r2SCAN predicts that the RbAg3Al2 (10-10) surface (#191) (remark: perhaps lowered by a distortion) has a surface formation energy of 0.5 J/m².
phonons alone in r²SCAN, at 300 K predicts that Sc2ZnN (Cmcm) has an electron MFP at 300 K (r²SCAN, incl. SOC correction if any) of 5.9 nm and a r2SCAN electron-phonon resistivity at 300 K, SOC-corrected where applicable of 40.70 uOhm cm.
r²SCAN+DMFT at 600 K with a fixed double counting, paramagnetic, with an assumed rate for phonons gives TiMn (#221) (remark: with mostly assumed scattering) a paramagnetic-state thermoelectric power at 600 K from dynamical mean-field theory of -9 μV K⁻¹.
r2SCAN gives orthorhombic perovskite lanthanum orthochromite a net magnetic moment μ of 0.0 μB per atom.
r²SCAN, for the best-conducting or the mean polarisation gives WMo (#65) (remark: above a zero of ε1 at 1.48 eV that is too damped to count) a lowest plasmon energy ħω_p (highest-conductivity or averaged polarization) of 10.78 eV.
r2SCAN predicts that Co3B2 (#127) has a net magnetic moment μ of 0.8 μB per atom.
Meep, on r²SCAN gives Bi3OSe3 (#176) a photomask dense-line image contrast of 95.7 % and a mask-induced best-focus difference between two pitches of 15.6 nm.
r²SCAN, for the best-conducting or the mean polarisation predicts that W2Si (#140) (remark: above a zero of ε1 at 1.88 eV that is too damped to count) has a lowest plasmon energy ħω_p (highest-conductivity or averaged polarization) of 23.31 eV.